Computed values

## BaZn<sub>2</sub>Si<sub>2</sub>O<sub>7</sub> (#63), F<sub>O</sub> defect, 16h site at (0.13, 0.31, 0.54)
r²SCAN with HSE06 band edges results
trap level E<sub>t</sub> − E<sub>v</sub> (+/-): 4.40 eV
trap depth E<sub>c</sub> − E<sub>t</sub> (+/-): 0.87 eV

## AgZn<sub>2</sub>AlTe<sub>4</sub> (#121), V<sub>Ag</sub> (q = 0) defect, Ag-rich growth conditions
r²SCAN+rVV10 results
formation enthalpy: 0.70 eV

## In<sub>0.067</sub>B<sub>0.933</sub>P (#186), random alloy
DFT-HSE06 results
calculated energy gap: 1.72 eV

## La<sub>2</sub>NiGa<sub>10</sub> (#139), (0 0 1)-oriented surface, terminated by La over Ga
DFT-r2SCAN results
electron work function: 2.55 eV